{"formula": "TiNbN", "sg": "P4/nmm", "xc": "r²SCAN", "remark": "without LO-TO splitting", "highest optical phonon frequency at Γ [cm^-1]": 595}
{"formula": "Li₂In₂STe₃", "sg": "C2", "xc": "MACE-MPA-0 (machine-learned potential)", "remark": "without LO-TO splitting", "highest optical phonon frequency at Γ [cm^-1]": 339}